Ca8Pd5AuZn2 (space group Fmm2) / HSE06 hybrid DFT / calculated band gap: 0.00 eV
Ta5Rh4Pd (space group P4/mmm) / r2SCAN+SOC (remark: doubtful: it includes the strain energy of another functional's geometry) / heat of formation: -0.46 eV atom⁻¹
ScGeSbTe4 (space group #1), neutral vacant tellurium site (VTe) (next to 2 Ge and 3 Sb), 28 atoms per supercell / DFT (PBEsol) / avg. 1NN radial relaxation around the defect (+ outward, − inward): -0.037 Å / largest displacement magnitude among host-lattice atoms: 0.603 Å
Mg7In (space group P-6m2) / r2SCAN meta-GGA / length of lattice vector a: 6.390 Å / c: 5.084 Å
Fe2CuAl3 intermetallic, (110) surface slab, approximately 8 Å thick, with Mn on the outermost Cu sites / HSE12s (remark: doubtful) / work function: 4.53 eV
Ni6Cu3Sn2Sb (nickel copper tin antimonide) (space group #164), (10-10) slab, 7.2 Å slab / PET-OMat-S (machine-learned potential) / E_surf: 1.24 J/m^2
Fe6MnCo2 intermetallic (space group #148) / MS0 (remark: doubtful: it includes the strain energy of another functional's geometry) / heat of formation: -0.06 eV atom⁻¹
Ba2PbSrO4 (barium lead strontium oxide) (space group #65) / DFT (PBEsol) / mean clamped-ion dielectric constant: 5.191 / orientationally averaged refractive index in the long-wavelength limit: 2.278
Mg5La6Ag intermetallic (space group #65), (1 0 0) slab, 8.2 Å slab / r2SCAN+SOC / N(E) within ~0.2 eV of EF: 1.056 states/eV per atom
Ti5GeSb2 (space group I4/mcm), (101) surface, 11.5 Å film / BEEF-vdW / calculated band gap: 0.00 eV
MgZrNb2O8 (magnesium zirconium niobium oxide) (space group #3), lutetium at the zirconium position (LuZr), substituted fraction x = 1/4 / HSE06 hybrid DFT / substitution energy: 3.04 eV
SrCa3Zn intermetallic (space group #8) / DFT (PBEsol) / compression modulus: 20 GPa
Ni6Cu5Al intermetallic (space group #71), (0 0 1) slab, 10.7 Å slab / vdW-DF2 (remark: doubtful: it includes the strain energy of another functional's geometry) / E_surf: 1.32 J/m^2
TiTa2Nb2 intermetallic (space group #12), (1 1 0) slab, 13.0 Å slab / HSE06 hybrid DFT (remark: doubtful: it includes the strain energy of another functional's geometry) / E_surf: 2.57 J/m^2
Cd2La2PSbO2 (space group #99), nitrogen at the oxygen position (NO), substituted fraction x = 1/8 / r2SCAN meta-GGA / length of lattice vector a: 4.258 Å / c: 9.639 Å / average nearest-neighbor distance at the 4-coordinate dopant site: 2.361 Å / relative variation of the volume per atom: 1.526 %
Hf5TiRh4 intermetallic (space group #123), (1 1 0) slab, 9.2 Å slab / HSE06 hybrid DFT (remark: doubtful: it includes the strain energy of another functional's geometry) / E_surf: 1.58 J/m^2
Zr6Mn7 intermetallic (space group #166) / DFT (PBEsol) / elastic stiffness constant C33: 248.3 GPa / elastic stiffness constant C44: 33.60 GPa / isotropic Poisson ratio (VRH): 0.421 / longitudinal acoustic velocity (polycrystalline average): 5.199 km/s / transverse wave speed cT in a polycrystalline solid: 1.922 km/s / θD from the mean sound velocity: 262.4 K
Ru4Ni3 intermetallic, (100) surface slab, thickness ≈ 8 Å, indexed as {221} in the underlying cubic cell, Rh substituted for the outermost Ru / HISS / calculated band gap: 0.00 eV
Na2Pd3O4 (space group Immm) / r2SCAN meta-GGA / calculated widest DOS gap near the Fermi level EF: 0.580 eV / calculated energy of the lowest unoccupied state relative to the highest occupied state: 0.580 eV
InSbS (space group #12), nanosheet, 1L / mTASK / hole conductivity effective mass (directional harmonic mean): 1.316 m₀
CdZnO2 (cadmium zinc oxide) (space group #36), (0 1 0) slab, 12.6 Å slab / BEEF-vdW / electron affinity χ: 5.44 eV
PbBi2S4 (lead bismuth sulfide) (space group #166) / r2SCAN+rVV10 / length of lattice vector a: 4.061 Å / c: 38.44 Å / ρ: 6.837 g/cm^3 / mean nearest-neighbor separation: 2.821 Å / mean interlayer d-spacing: 12.81 Å; vs expt.: PbBi2S4 (galenobismutite, Pnma): density = 7.195 g/cm³ (calculated from unit cell, X-ray cell)
ZnY8Te4Se3 (space group #166), neutral vacant tellurium site (VTe) (site 1 of 2), 32 atoms per supercell / r2SCAN+SOC / N(E) within ~0.4 eV of EF: 0.473 states/eV per atom
periclase (magnesium oxide), gallium at the magnesium position (GaMg), 6.25% Ga-doped / DFT (PBEsol) (remark: doubtful: the moment doesn't fit the electron count, so bands are partly filled on this k-mesh) / total magnetization of the cell: 0.594 Bohr magnetons / largest single-site spin moment (m_max): 0.133 Bohr magnetons
Ag3Zn3Al2 intermetallic (space group #12), (0 1 0) slab, 6.9 Å slab / HSE06 hybrid DFT / work function: 4.54 eV
La2Zn5Sn (space group P21/m), Ca substituting for La (15-fold site), 1 in 8 / r2SCAN meta-GGA / substitution energy: 0.68 eV
B-type lutetium oxide, (1 0 0) slab, 11.2 Å slab / DFT (PBEsol) / valence band maximum below the vacuum level: 5.28 eV
2H-tungsten disulfide, germanium at the sulfur position (GeS), substituted fraction x = 1/16 / rVV10 / substitution energy: 3.46 eV
LaH2Cl, sheet / vdW-DF2 / calculated widest DOS gap near the Fermi level EF: 2.562 eV / calculated energy of the lowest unoccupied state relative to the highest occupied state: 2.562 eV
Ga2S3 (gallium(III) sulfide) (space group #109), cobalt at the gallium position (CoGa), substituted fraction x = 1/16 / DFT (PBEsol) / substitution energy: 2.21 eV
MgZnTe2 (magnesium zinc telluride) (space group #43) / HSE06 hybrid DFT / V/N: 31.3 Å³/atom
La6GeSe5 (space group C2/m), (010) surface, 6.4 Å film / HISS / calculated band gap: 0.00 eV